Calculated properties

perovskite BaTiO3 with 2 Ba replaced by La and 2 Ti by Ga in a supercell of 8 formula units, space group Cm, single quasi-random configuration, relaxed stress-free cell by r2SCAN+rVV10 (remark: not checked against measurements) → effective number of nearest neighbors around Ba 11.9, maximum displacement d_max of Ba from its ideal site 0.06 Å, average length of the bonds to titanium 1.960 Å, length of the shortest bond to any titanium atom 1.878 Å, effective number of nearest neighbors around Ti 5.7, maximum displacement d_max of Ti from its ideal site 0.14 Å
AlN (space group P63mc), Be on Al's site at the threading screw (c-type) dislocation, Burgers vector [0001], line along [0001], lowest core structure found, one defect per 10.0 Å of line by DFT (r2SCAN) (remark: this method missed its lab check in Si) → defect–dislocation binding energy for q = -1, positive for attraction 2.18 eV, defect–dislocation binding energy for q = 0, positive for attraction 3.30 eV
clean Al(111), C atom (bonded to 3 H and N; one of 8 alike) of intact adsorbed Hf(NMe2)4, areal coverage of 0.91 per square nanometer by RPBE ΔSCF on r2SCAN+rVV10 geometries (remark: not checked against measurements; the hole is probably overscreened in this small cell) → core-level C 1s binding-energy shift (relative to C bonded to 3 H and N in gaseous Hf(NMe2)4, a mean over 8 such atoms, after adding the adsorbate-free surface's work function) -1.11 eV
HfO2 (space group Pca21), W on Hf's site, net spin 1 μB at charge -3 and 0 μB at charge -4 by hybrid DFT (HSE06) (remark: such barriers missed their lab check, and real ones can be far lower) → ΔEb for electron capture, q = -3 (classical, from potential energy curves along the configuration coordinate) 0.06 eV, electron capture barrier from Marcus theory (initial charge state -3) 0.04 eV
reaction Cu(cyclo[CCH2CH2CHCHCH2CH2CH])(hfac)* → Cu(hfac)* + cyclo[CCH2CH2CHCHCH2CH2CH]* on Al/Cu-terminated θ-CuAl2(101), hfac: hexafluoroacetylacetonate by rev-vdW-DF2 (remark: this method missed its lab check; the saddle has no imaginary mode on a rigid slab; the barrier may be too low, as DFT didn't follow the whole path) → activation energy from the adsorbed reactant 0.28 eV
H_i in a-In-Zn-O (In:Zn = 1:3), number of atoms: 153, sample index: 7 by DD-PBE0 + transition-state theory with r2SCAN prefactors (remark: a learned potential made the glass; the activation energy is too high, to judge by measurements) → log₁₀(D₀ / cm² s⁻¹) for charge state +1, 100–400 °C -0.8
Co (space group P63/mmc), [0001] step on the (10-10) surface, average over 9-fold coordinated Co atoms (cutoff 2.92 Å) on the unreconstructed (2-1-10) vicinal surface, monolayer-high steps, 3.7 Å wide terraces with closely spaced top two planes, edge termination second lowest in PBEsol energy, with 5-fold coordinated Co as its least coordinated atom by DFT-PBEsol → atomic shift from the bulk-truncated position perpendicular to the vicinal plane (positive toward the vacuum) 0.00 Å, average bond length change relative to bulk -1.0 %, occupied d-band center relative to the Fermi level -2.10 eV, on-site magnetic moment m 1.69 μ_B
inward diffusion of F at the Rh(110) surface, 1.6 F atoms/nm², from its most stable site up to 2.15 Å deep to that 2.15 to 4.3 Å deep by rev-vdW-DF2 (remark: not checked against measurements; a host atom moved far off its site) → overall barrier height excluding zero-point energy 1.34 eV, zero-point energy correction to the barrier 0 eV, rate prefactor ν at 300 °C 2e+12 s⁻¹